According to r2SCAN, B2O6SrZr (space group R-3c) has a r2SCAN electronic dielectric constant of 3.20.

At the r2SCAN level, Ba4Sb2S (space group I-42d) shows a r2SCAN electronic dielectric constant of 7.91.

At the r2SCAN level, ScIn(BO3)2 (space group R-3) shows a r2SCAN electronic dielectric constant of 3.54.

At the r2SCAN level, HfZr3O8 (space group P-1) shows a r2SCAN electronic dielectric constant of 4.78.